{"formula": "Br in place of one Si atom in the top plane of the Si-terminated hexagonal MoSi2(10-11) surface", "case": "Br moves off-site on relaxation", "xc": "BEEF-vdW on rescaled rev-vdW-DF2 geometries", "remark": "the same calculation in rev-vdW-DF2 missed its lab check on pure metals", "substitution energy (Br taken from gaseous HBr minus ½ H2, Si returned to solid Si) [eV]": -0.43, "segregation energy (from the like site 4.5 Å deep, negative if this site is favored) [eV]": -5.03}
{"formula": "substitutional S on one Si site 3.1 Å below the Si-terminated C54-TiSi₂(111) surface", "case": "unit cell with a < b < c", "xc": "r2SCAN+rVV10 on rescaled rev-vdW-DF2 geometries", "remark": "the same calculation in rev-vdW-DF2 missed its lab check on pure metals; the clean surface is partly reconstructed", "substitution energy (S taken from gaseous H2S minus H2, Si returned to solid Si) [eV]": 0.10, "segregation energy (from the like site 4.4 Å deep, negative if this site is favored) [eV]": 0.02}
{"formula": "single P-for-Ni substitution 1.7 Å under the mixed Ni–Si termination of NiSi(111)", "case": "phosphorus atom shifts off its nominal site on relaxing, crystal axes b < a < c", "xc": "rev-vdW-DF2", "remark": "this method missed its lab check on pure metals; a host atom moved far off its site; metastable, as the impurity lies over 1 eV lower away from the site", "substitution energy (P taken from gaseous PH3 minus 3/2 H2, Ni returned to ferromagnetic solid Ni) [eV]": 1.37, "segregation energy (from the like site 4.0 Å deep, negative if this site is favored) [eV]": -0.89}
{"formula": "Pt_Ru defect 0.7 Å below the Ru(10-10) surface", "xc": "rev-vdW-DF2", "remark": "this method missed its lab check on pure metals", "substitution energy (Pt taken from solid Pt, Ru returned to solid Ru) [eV]": -0.40, "segregation energy (from the like site 4.6 Å deep, negative if this site is favored) [eV]": -0.34}
{"formula": "Zn_Mo defect 0.7 Å below the Mo(111) surface", "xc": "BEEF-vdW on rescaled rev-vdW-DF2 geometries", "remark": "the same calculation in rev-vdW-DF2 missed its lab check on pure metals", "substitution energy (Zn taken from solid Zn, Mo returned to solid Mo) [eV]": -0.10, "segregation energy (from the like site 5.2 Å deep, negative if this site is favored) [eV]": -1.03}